Calculated properties

According to r²SCAN, hexagonal ZrMg₅ (space group P-62m) has a total magnetic moment per atom of 0.00 Bohr magnetons per atom.
At the r²SCAN level, tetragonal RhHf₂ (space group I4/mcm) shows a total magnetic moment per atom of 0.00 Bohr magnetons per atom.